Computed values

amorphous 1:4:1 indium-gallium-zinc oxide, O atom (bonded to 3 Ga and 1 Zn; 2.85 Å from the defect) at an O vacancy holding two H (charge +2; as one H on metal and a hydroxyl; the missing O was bonded to 1 In, 1 Ga and 1 Zn; nearest metals Ga at 2.1 Å, Zn at 2.2 Å, In at 2.7 Å, Ga at 2.8 Å and Zn at 3.1 Å); HSE06 on r2SCAN geometries (remark: such values missed their lab check; a learned potential made the glass); ¹⁷O C_Q: 4.13 MHz
(110)-oriented α-PdCl₂, reaction Pd(C2H5)* + Cl* + C2H6(g) → Pd(C2H5)2* + HCl(g) at a top Pd atom (originally bonded to 4 Cl), surface unit cell of 1.55 nm²; RPBE//r2SCAN+rVV10 (remark: not checked against measurements; a state may be metastable); energy change on ligand uptake: 1.60 eV
amorphous 5:1:3 indium-gallium-zinc oxide, O atom (bonded to 1 In, 1 Ga and 2 Zn at 1.90 to 2.17 Å), quenched, defect-free, sample ID 6; DFT (r2SCAN) (remark: such values missed their lab check; a learned potential made the glass); ¹⁷O C_Q: 2.85 MHz; asymmetry η_Q of the quadrupole coupling tensor: 0.70
second transition state in the aqueous cleavage of the Ge-Ge bond of Ge(OH)F2-GeH3 (a cluster model of germanium) by HF, 3 further explicit waters, etchant at 1 mol/L, associative path; at this point: Ge-Ge breaks and H transfer; ωB97M-V/SMD//B3LYP-D4; bond order (Wiberg) of the Ge–Ge linkage to the departing fragment: 0.37; central Ge atomic charge (IAO): 1.63 e; IAO-derived partial atomic charge on the Ge being displaced: 0.50 e